Computed values

| Formula | Symmetry | System | Theory | Remark | Result |
|---|---|---|---|---|---|
| W substituting for Al at the coincidence interface of Al3Sc(111) with Ru(0001) | - | one solute atom per 0.87 nm², matched at 3:13 surface cells, rotated by 16.1°, Ru strained by 2.7% and 2.7% | r2SCAN meta-GGA | this method missed its lab check; an idealized interface, with no sites tried inside the Ru; the conductor would break within itself first | change in ideal work of separation per segregant atom, Rice-Wang thermodynamic model, segregant on the Al3Sc fracture surface (negative if embrittling) 0.30 eV; solute-induced change in the work of separation per unit area, with the solute left on the Al3Sc fracture surface 0.06 J/m² |
| clean Cu(110) surface | - | surface Cu atom (bonded to 7 Cu, and to Cl of the adsorbate; 0.1 Å above the adsorbate-free surface's top heavy atom; one of 4 alike) beside the adsorbed product of the step MoCl5 → MoCl4* + Cl*, θ = 0.93 nm⁻² | r2SCAN ΔSCF on r2SCAN+rVV10 geometries | its lab check passed, but had no case like this; the product may have lower forms | BE(Cu 2p3/2) relative to the Fermi edge with single-line experimental calibration 932.44 eV; ΔEB(Cu 2p3/2) relative to the substrate line -0.36 eV; initial-state part of BE(Cu 2p3/2) − BE(substrate Cu 2p3/2) -0.67 eV; final-state contribution to the Cu 2p3/2 core-level shift relative to the substrate peak 0.31 eV |
| the reaction Co(tmeda)Cl2* + Si* → Co(tmeda)Cl* + SiCl* on Co(0001) | - | tmeda: tetramethylethylenediamine | harmonic transition-state theory on rev-vdW-DF2 | this method missed its lab check on barriers; a pose with a barely broken bond is lower; close to its periodic image, so may depend on the cell's size; only an estimate, as no saddle converged; further bonds break past the saddle | 300 °C reverse rate constant per site at unit coverages, log10(k/s⁻¹) 9.1 |
| gas-phase abstraction Pt(CH3)2(cod) + NH2 → Pt(CH2)(CH3)(cod) + NH3 | - | cod: 1,5-cyclooctadiene | ωB97M-V//ωB97X-D3(BJ) | this method missed its lab check on transition metals' reaction enthalpies | molar reaction enthalpy ΔrH at T = 298 K -42.2 kJ/mol; reaction free energy ΔG at 100 °C and 1 bar -44.2 kJ/mol; reaction free energy ΔG at 200 °C and 1 bar -44.9 kJ/mol; reaction free energy ΔG at 300 °C and 1 bar -45.6 kJ/mol; reaction free energy ΔG at 400 °C and 1 bar -46.3 kJ/mol |
| gaseous Sn(OtBu)2 | - | name: bis(tert-butoxo)tin | binary-encounter-Bethe (BEB) theory on G0W0 levels//ωB97X-D3(BJ) | not checked against measurements | total electron ionization cross section at 10 eV 0.191 Å²; total electron ionization cross section at 12 eV 1.17 Å²; total electron ionization cross section at 15 eV 4.32 Å²; total electron ionization cross section at 20 eV 11.5 Å²; total electron ionization cross section at 30 eV 21.6 Å²; total electron ionization cross section at 50 eV 29.8 Å² |
| bare Ru(10-10) surface | - | ordered monolayer of the amine C4H11N (R-NH2 → RNH2*, R = butyl), coverage 4.36 molecules nm⁻², 1 per surface cell | BEEF-vdW on rev-vdW-DF2 geometries | this kind of calculation missed its lab check; such changes were mostly too negative | WF shift vs. uncoated substrate -2.70 eV |
| 4H-silicon carbide | - | (B_Si–F_i) defect complex, 4H polytype, charge -1, spin 1/2, on the quasi-cubic site of Si, about C1 symmetry, nucleus: Si with 4 C at 1.83 to 1.91 Å, 1.83 Å from the atom with the most spin | HSE06 hybrid DFT | this charge is never the stable one; the isotropic part lacks core polarization | ²⁹Si HFC Axx (principal value of smallest magnitude) -23.6 MHz; intermediate-magnitude principal value of the ²⁹Si hyperfine tensor -24.3 MHz; ²⁹Si HF tensor principal value Aii (largest in magnitude) -26.7 MHz |
| Mo(HBr)NBr2* → MoNBr2* + HBr* on the Mo/N-terminated β-Mo2N(001) surface | - | - | r2SCAN+rVV10//rev-vdW-DF2 | the same calculation in rev-vdW-DF2 missed its lab check; a bond is so stretched that an adsorbate may be little more than its pieces; the saddle has no imaginary mode on a rigid slab | forward barrier Ea,fwd, referenced to the adsorbed reactant 0.01 eV |
| HfSiO4 | I41/amd | Ti on Hf's site next to a vacancy of Si, charge -3, spin 1/2, about Cs symmetry, nucleus: Hf with 8 O at 1.97 to 2.40 Å, 2.12 Å from the atom with the most spin | r2SCAN on HSE06 geometries | the isotropic part lacks core polarization | ¹⁷⁷Hf isotropic hyperfine parameter a_iso -0.32 MHz; ¹⁷⁷Hf dipolar HFC A_dip (A∥ = A_iso + 2A_dip) 1.39 MHz |
| a-InGaZnO (In:Ga:Zn = 1:3:6) | - | O atom (bonded to 1 In, 1 Ga and 1 Zn; 3.06 Å from the defect) at an O vacancy holding one H (charge +1; as H on metal; the missing O was bonded to 1 Ga and 3 Zn; nearest metals Zn at 1.7 Å, Zn at 2.1 Å, Ga at 2.7 Å, Zn at 2.7 Å and Ga at 3.5 Å) | r2SCAN meta-GGA | such values missed their lab check; a learned potential made the glass | ¹⁷O NMR quadrupolar coupling parameter C_Q 4.48 MHz; quadrupolar asymmetry parameter ηQ 0.62 |
| a-InGaZnO (In:Ga:Zn = 1:1:2) | - | O vacancy with one H 4.3 Å away (charge 0; as H on metal; the missing O was bonded to 2 In and 2 Zn; the metals nearest to the vacant site are Zn at 1.9 Å, In at 2.1 Å, Zn at 2.2 Å, Zn at 2.6 Å and Zn at 3.2 Å) | LAK on r2SCAN geometries | not checked against measurements; a learned potential made the glass; it may ionize in a larger cell; this form is never the stable one in HSE06 | overall ESR hyperfine broadening from In, Ga and H nuclei (standard deviation σ) 129.0 mT; standard deviation of the full EPR spectrum due to In, Ga and H hyperfine splittings excluding the largest-contributing nucleus 14.7 mT; participation ratio (PR) of the spin density as a fraction of a roughly 160-atom cell 0.093 |
| β-phase Si3N4(0001) at coverages of 6.0 NH2 nm⁻² and 6.0 NH nm⁻² | - | reaction N-H* + SiH2Me2 → N-SiHMe2* + H2 (first ligand exchange), periodic cell with a 1.50 nm² cross section | HSE06-D3(BJ)//r2SCAN+rVV10 | - | position of the reacted slab's lowest empty electronic state relative to E_vac after release of any product gas -0.77 eV |
| elementary step Si2Cl6* → SiCl2SiCl3* + Cl* on the Si termination of TaSi2(10-12) at 5.2 nm⁻² I precoverage | - | simulation cell of 1.53 nm² in the surface plane | RPBE//rev-vdW-DF2 | the saddle has no imaginary mode on a rigid slab; it binds differently on the clean surface | TS energy shift, covered minus clean surface, gas-referenced 1.62 eV |
| luzonite-type Ga0.75Al0.25As | - | P_i, ordered alloy | HSE06 hybrid DFT | a lower state may be missing; a charge may not be stable; this method missed its lab check | (0/+) defect level above the top of the valence band 0.85 eV; (0/+) defect level below the bottom of the conduction band 0.82 eV; (-/0) defect level above the top of the valence band 0.96 eV; (-/0) defect level below the bottom of the conduction band 0.71 eV |
| hexagonal lanthanum(III) oxide | - | C_La, net spin moment: 0 μB for charge +1, 1 μB for charge 0 | r2SCAN meta-GGA | one charge is never the lowest (negative U) | generalised configuration coordinate offset ΔQ between the +1 and 0 charge states 3.17 amu^½ Å; peak atomic displacement for the +1/0 charge-state pair 0.18 Å |
| dititanium nitride | P42/mnm, no. 136 | Zr diffusing by the vacancy mechanism, at a Ti lattice site with a paired Ti vacancy, rich limits bounded by the pure elements or by spontaneously forming vacancies, no competing compounds included | RPBE on r2SCAN geometries | the same calculation in r2SCAN missed its lab check; diffusion in real samples may be far faster | Q with thermal equilibrium vacancies (Ti-rich limit) 5.56 eV; Q with thermal equilibrium vacancies (N-rich limit) 3.79 eV |
| a-InZnO (In:Zn = 1:1) | - | O atom (bonded to 1 In and 3 Zn; 3.71 Å from the defect) at an O vacancy (charge 0; the missing O was bonded to 1 In and 2 Zn; nearest metals Zn at 1.7 Å, In at 1.8 Å, Zn at 2.3 Å, Zn at 3.4 Å and Zn at 3.5 Å) | LAK on r2SCAN geometries | such values missed their lab check; a learned potential made the glass; the structure isn't a minimum in HSE06 | ¹⁷O NMR quadrupolar coupling parameter C_Q 3.15 MHz |
| w-aluminum nitride | - | (Sc_Al–V_N) defect complex, defect charge of +1 | r2SCAN meta-GGA | leaves out electrons in basins with no nucleus | N Bader charge (mean of 2 atoms, 3.6 Å from defect centre) -2.40 e |
| parallel MoS2 bilayer whose stacking order changes from AbA BcB to AbA CaC as one layer slides over the other | - | in-plane lattice strained +4% along both axes, site letters run upward, cations lowercase and anions uppercase | rev-vdW-DF2 | not checked against measurements | interlayer shear strength 536 MPa |
| elementary step SiClN(CH3)2* → N(CH3)2* + SiCl* over (Ni,Si)-terminated NiSi(010) indexed with b < a < c | - | - | harmonic transition-state theory on optB88-vdW//rev-vdW-DF2 | the same calculation in rev-vdW-DF2 missed its lab check on barriers | base-10 logarithm of the forward reaction rate constant in s⁻¹ at 200 °C 10.3; base-10 logarithm of the forward reaction rate constant in s⁻¹ at 300 °C 10.9; base-10 logarithm of the forward reaction rate constant in s⁻¹ at 400 °C 11.2; 300 °C reverse rate constant per site at unit coverages, log10(k/s⁻¹) 11.6 |
| corundum (aluminium oxide) | - | (Y_Al–Zr_Al) defect complex, charge +1, atom: Zr with 6 O at 2.00 to 2.12 Å, part of the defect | HSE06 ΔSCF on r2SCAN geometries | such values missed their lab check, which had only other elements | Zr 3d core-level binding energy shift relative to substitutional Zr on the Al site in charge state +1 -0.18 eV |
| gas-phase Si2H6 activation by RhCl3 through oxidative addition to yield Rh(SiH3)2Cl3 | - | - | ωB97X-D3(BJ) | - | bond length r(Si–Si) for the reacting bond of reactant 2 2.33 Å; Mayer bond order of the reactive silicon–silicon bond in reactant 2 0.95; Hirshfeld atomic charge of Si at the reaction center in reactant 2 0.2 e |
| InGaZnO4 with an amorphous structure | - | reaction Ga-O + NH3 → Ga-NH2 + H-O of one molecule with one Ga-O bond, one reaction site chosen for a low transition state: 2 Å bond, attacked Ga 5-fold coordinated by O, leaving O linked to 2 Ga and 2 In, making angles of 93°, 100° and 121° with the bond | rev-vdW-DF2 on r2SCAN+rVV10 geometries | not checked against measurements; a learned potential made the glass; other bonds change too; the search is unsure in glasses with a metal | pre-reactive complex energy relative to the separated reactants (free molecule and empty glass) -0.61 eV |
| the reactant complex of the gas-phase ligand exchange WBr5 + TiCl4 → WBr4Cl + TiBrCl3 | - | doublet | ωB97M-V//ωB97X-D3(BJ) | not checked against measurements; strong spin-orbit coupling is left out | 298 K enthalpy referenced to the isolated reactants -16.4 kJ/mol |